Crystal & System & Method & Remark & Average absolute ¹⁷O quadrupole coupling constant C_Q for 32 sites [MHz] & Smallest absolute ¹⁷O quadrupole coupling constant C_Q among 32 sites [MHz] & Maximum magnitude of the ¹⁷O quadrupolar coupling constant C_Q over 32 sites [MHz] & Standard deviation (1σ) of the magnitude of the ¹⁷O quadrupolar coupling constant C_Q over 32 sites [MHz] & Site-averaged magnitude of C_Q for ¹⁷O coordinated to 1 Ga and 2 Zn (4 sites) [MHz] & Site-averaged magnitude of C_Q for ¹⁷O coordinated to 1 Ga and 3 Zn (3 sites) [MHz] \\
\hline
amorphous InGaZnO4 of low density (5.24 g/cm³) & O atom (of those within 4 Å) whose 1s level changes most at an O vacancy (charge 0) & HSE06 on r2SCAN geometries & such values missed their lab check; a learned potential made the glass; some sites aren't minima in HSE06; some sites include a lasting rearrangement of the glass & 4.22 & 1.13 & 6.33 & 1.56 & 5.57 & 2.48 \\